First-principles data

DFT-r2SCAN run on Ta2AlC (P63/mmc), In on Ta's site (remark: not checked against measurements) finished: In impurity formation energy, referenced to bulk In and bulk Ta = 3.50 eV
DFT-r2SCAN run on Ta₄N₃ (I4/mmm), Sb-for-Ta substitution, vacancy-ordered rock-salt structure, the lowest of the inequivalent sites (remark: not checked against measurements; the ideal crystal is unstable in this method) finished: Sb impurity formation energy, referenced to bulk Sb and bulk Ta = 4.62 eV
DD-PBE0 on r2SCAN geometries run on an extra Ni atom in amorphous Al3O3N, charge +2, Fermi level at mid-gap, mean over cells' lowest sites (remark: not checked against measurements; a learned potential made the glass; the glass settled further in some cells) finished: solution energy relative to a free nickel atom = -2.30 eV
DFT-r2SCAN run on WSi₂ (I4/mmm), Sb-for-W substitution (remark: not checked against measurements; may not be converged with the cell's size) finished: Sb impurity formation energy, referenced to bulk Sb and bulk W = 7.59 eV
rev-vdW-DF2 on r2SCAN+rVV10 geometries run on amorphous La2Si2O7, one Ne atom, at one cell's lowest site, centred 2.68 Å from the nearest atom of the undisturbed glass, closest contact Ne to O 2.73 Å (remark: not checked against measurements; a learned potential made the glass) finished: dissolution energy (referenced to the free gas, negative if favorable) = 0.00 eV
optB86b-vdW on r2SCAN geometries run on TiN (Fm-3m), Ir-for-Ti substitution (remark: not checked against measurements) finished: Ir impurity formation energy, referenced to bulk Ir and bulk Ti = 6.60 eV
PBEsol on r2SCAN geometries run on Ni₂Si (Pnma), Co at an interstitial site (remark: not checked against measurements; it pushes an atom of Ni off its site) finished: dissolution energy of Co, referenced to bulk Co = 3.40 eV
DFT-r2SCAN run on PtAl₂ (Fm-3m), Mn-for-Pt substitution, rich limits set by the pure elements or spontaneous vacancies, ignoring other compounds (remark: not checked against measurements) finished: dissolution energy of Mn from bulk Mn (Pt-rich) = 3.43 eV, dissolution energy of Mn from bulk Mn (Al-rich) = 0.53 eV
optB86b-vdW on r2SCAN geometries run on TiSi (Pnma), Cr on Si's site, rich limits set by the pure elements or spontaneous vacancies, ignoring other compounds (remark: not checked against measurements) finished: dissolution energy of Cr from bulk Cr (Ti-rich) = 0.84 eV, dissolution energy of Cr from bulk Cr (Si-rich) = 2.39 eV
r2SCAN+rVV10 run on LaAlO₃ in the amorphous state, one He atom, at one cell's lowest site, centred 2.38 Å from the nearest atom of the undisturbed glass, closest contact He to O 2.55 Å (remark: not checked against measurements; a learned potential made the glass) finished: dissolution energy (referenced to the free gas, negative if favorable) = 0.17 eV, zero-point energy (ZPE) contribution to the energy of solution = 0.04 eV
DFT-r2SCAN run on HfB₂ (P6/mmm), Si-for-B substitution (remark: not checked against measurements; may not be converged with the cell's size) finished: Si impurity formation energy, referenced to bulk Si and bulk B = 2.82 eV
r2SCAN+rVV10 run on Hf₂Si₂O₅N₂ in the amorphous state, one He atom, at one cell's lowest site, centred 2.69 Å from the nearest atom of the undisturbed glass, closest contact He to O 2.70 Å (remark: not checked against measurements; a learned potential made the glass) finished: dissolution energy (referenced to the free gas, negative if favorable) = -0.01 eV, zero-point energy (ZPE) contribution to the energy of solution = 0.03 eV
DFT-r2SCAN run on Mo2C (Pbcn), Sn on C's site, rich limits set by the pure elements or spontaneous vacancies, ignoring other compounds (remark: not checked against measurements) finished: dissolution energy of Sn from bulk Sn (Mo-rich) = 6.87 eV, dissolution energy of Sn from bulk Sn (C-rich) = 7.38 eV
PBEsol on r2SCAN geometries run on RhAl (Pm-3m), Zn-for-Rh substitution (remark: not checked against measurements) finished: Zn impurity formation energy, referenced to bulk Zn and bulk Rh = 2.67 eV
DFT-r2SCAN run on TiTaN2 (I41/amd), interstitial Pd, an ordered alloy (remark: not checked against measurements) finished: dissolution energy of Pd, referenced to bulk Pd = 8.55 eV
optB86b-vdW on r2SCAN geometries run on Ti₅Si₃ (P6₃/mcm), Fe-for-Si substitution, rich limits set by the pure elements or spontaneous vacancies, ignoring other compounds (remark: not checked against measurements) finished: dissolution energy of Fe from bulk Fe (Ti-rich) = 0.13 eV, dissolution energy of Fe from bulk Fe (Si-rich) = 2.20 eV
DFT-r2SCAN run on interstitial Ir solute atom in hydrogenated amorphous silicon carbonitride SiCN:H (21% H), charge +3, Fermi level at mid-gap, mean over cells' lowest sites (remark: not checked against measurements; the glass is a bond-switching model; the guest binds to a flaw of the glass in some cells) finished: dissolution energy relative to bulk Ir = 3.52 eV, solution energy relative to a free iridium atom = -3.58 eV
DFT-r2SCAN run on single interstitial Rh atom in a-Si₄O₅N₂, charge 0, mean over cells' lowest sites (remark: not checked against measurements; a learned potential made the glass) finished: dissolution energy relative to bulk Rh = 1.84 eV, solution energy relative to a free rhodium atom = -3.57 eV
DFT-r2SCAN run on Ta2N (P-31m), interstitial Be (remark: not checked against measurements) finished: dissolution energy of Be, referenced to bulk Be = 2.26 eV
RPBE on r2SCAN geometries run on IrO₂ (P4₂/mnm), Ta-for-Ir substitution (remark: not checked against measurements) finished: Ta impurity formation energy, referenced to bulk Ta and bulk Ir = -5.94 eV
DD-PBE0 on r2SCAN geometries run on single interstitial In atom in a-HfO₂, charge +1, Fermi level at mid-gap, mean over cells' lowest sites (remark: not checked against measurements; a learned potential made the glass) finished: solution energy relative to a free indium atom = -1.08 eV
DD-PBE0 on r2SCAN geometries run on interstitial Ba in p-OSG (SiCOH), CH3/Si = 2/3, charge +2, Fermi level at mid-gap, mean over cells' lowest sites (remark: not checked against measurements; the glass is a bond-switching model) finished: solution energy relative to a free barium atom = -4.81 eV
RPBE on r2SCAN geometries run on MoN (Pnma), Mg at an interstitial site (remark: not checked against measurements; the perfect host can distort, which makes this less sure) finished: dissolution energy of Mg, referenced to bulk Mg = 6.68 eV
RPBE on r2SCAN geometries run on Ta4N5 (I4/m), interstitial Mg (remark: not checked against measurements) finished: dissolution energy of Mg, referenced to bulk Mg = 0.03 eV